Simulation summary

Calculations on BaCd3O4 (space group Pm-3m) with GGA-PBEsol (remark: doubtful: the cell and its end members may not have kept one structure) yield a CdO–BaO mixing energy (Fm-3m endmembers as reference) of 157.4 meV per atom.